Calculated properties

When O₉Si₄Tl₂ (P6₃/m) is calculated with r2SCAN+rVV10, the net spin moment is 0.00 Bohr magnetons per atom. We ran hybrid DFT (HSE06) on In₂S₂Se (R3m) and found that its calculated min. direct gap is 1.25 eV and its calculated energy gap including spin-orbit interaction is 1.10 eV.